## tetragonal YBiOS2 in P4/nmm
r2SCAN+rVV10 results
B0: 73 GPa

## Heusler Pd2MnGe in Fm-3m
r2SCAN results
ε″ (interband, 3 eV): 10
ε″ (interband, 5 eV): 8.3